DFT results

Task: estimate the HSE06@PBE result for a (001)-oriented B1 yttrium nitride surface (d_slab = 9.7 Å).
Answer: electron affinity (EA) 2.49 eV

Q: What does PBEsol give for a neutral tin vacancy (site 2 of 2) in tin carbide (P63mc, hexagonal) (simulation box of 32 atoms) (remark: doubtful: the moment doesn't fit the electron count, so bands are partly filled on this k-mesh)?
A: The calculated largest spacing between adjacent energy levels near the Fermi level is 0.445 eV.

Task: estimate the PBE result for a (11-20)-oriented Sc2CSe surface (P3m1, trigonal) (d_slab = 7.6 Å).
Answer: E_surf 0.60 J/m2

Q: What does PBE give for TaCo2Al (P4/mmm, tetragonal)?
A: The DOS near E_F (about ±0.4 eV) is 0.717 states/eV per atom.

Measurements on KI (Fm-3m) find an electron affinity of 1.1 eV.
Task: estimate the PBE+SOC result for a (110)-oriented potassium iodide surface (Pm-3m, cubic) (d_slab = 12.3 Å).
Answer: electron affinity (EA) 1.52 eV

Task: estimate the PBEsol result for wolframite-type ScTaO4 (P2/c).
Answer: highest phonon frequency at q = 0 for the cell used in the calculation 818.2 cm-1

Q: What does LDA give for a neutral germanium vacancy in SnGe2Si3N8 (C2, monoclinic) (simulation box of 28 atoms)?
A: The M_tot per cell is 4 μ_B and the maximum spin magnetic moment on a single atom is 0.283 μ_B.

Q: What does SevenNet-0 (machine-learned potential) give for ZnSiO3 (C2/m)?
A: The G_VRH is 50.85 GPa and the Young's modulus (Voigt–Reuss–Hill average) is 137.6 GPa.

When bulk BC2N (phase not stated) is measured, the band gap is 2.1 eV (indirect, high-resolution EELS).
Task: estimate the PBE result for a (110)-oriented BC2N surface (P2221, orthorhombic) (d_slab = 5.1 Å).
Answer: calculated band gap 1.40 eV

Task: estimate the AM05 result for Si4Ge3C (P-43m).
Answer: DOS near E_F (about ±0.4 eV) 0.097 states/eV per atom

Task: estimate the PBE+D3(BJ) result for an ultrathin sheet of ordered GaTe0.5Se0.5 (R3m, rhombohedral) (thickness of 3 layers).
Answer: energy of cleavage 0.34 J/m2

Task: estimate the PET-OMAD-S (machine-learned potential) result for a neutral Nb vacancy (site 1 of 3) in Nb6AlSiC4 (P-6m2) (48-atom cell, from the pure elements).
Answer: energy of formation 3.82 eV

Q: What does PBE+D3(BJ) give for an ultrathin sheet of Bi2Sb2S3Te3 (Cm, monoclinic) (thickness of 2 layers) (remark: doubtful)?
A: The ionisation energy is 5.22 eV.

Task: estimate the PBE result for the (11-20) surface of SrAl2Si2 (P-3m1) (4.2 Å film) (remark: doubtful: it includes the strain energy of another functional's geometry).
Answer: E_surf 0.78 J/m2

Task: estimate the LDA result for neutral interstitial hydrogen in hexagonal magnesium diboride (simulation box of 24 atoms).
Answer: maximum host-atom displacement 0.118 Å

Task: estimate the SevenNet-l3i5+D3(BJ) (machine-learned potential) result for a neutral oxygen vacancy in t-zirconia (Zr-rich limit, 48-atom supercell).
Answer: energy of formation 0.73 eV

Q: What does LDA give for a (110)-oriented ZrGeTe4 surface (Cmc21, orthorhombic) (d_slab = 11.5 Å)?
A: The electron affinity (EA) is 4.48 eV.

Q: What does PBE+D3(BJ) give for mercury at the gallium position in a sheet of gallium selenide (-1% in-plane biaxial strain, 5.56% Hg doping)?
A: The calculated largest spacing between adjacent energy levels near the Fermi level is 2.048 eV and the calculated E_LUMO − E_HOMO is 0.000 eV.

Task: estimate the PBE result for a (11-20)-oriented GeMg2Se3 surface (P-3m1, trigonal) (d_slab = 7.9 Å).
Answer: average nearest-neighbor distance 2.580 Å, film thickness (nucleus to nucleus) 6.420 Å and minimum atomic pair distance r_min 2.543 Å

Q: What does r2SCAN give for ordered InP0.5Sb0.5 (P3m1, trigonal)?
A: The V/N is 30.3 Å3/atom.

Q: What does PET-MAD-S 1.6 (machine-learned potential) give for SrInSn (P63/mmc, hexagonal)?
A: The heat of formation is -0.63 eV per atom.

Task: estimate the PBE result for a (100)-oriented WMo2Ni2 surface (C2/m, monoclinic) (d_slab = 11.9 Å).
Answer: E_surf 2.73 J/m2

Q: What does LDA give for HfSnO4 (P21/m, monoclinic)?
A: The V/N is 11.1 Å3/atom.

As measured, SiO2 (amorphous) has an ionisation energy of 9.4 eV.
Task: estimate the PBE+D3 result for a (100)-oriented silica surface (I41/amd, tetragonal) (d_slab = 5.3 Å).
Answer: ionisation energy 6.78 eV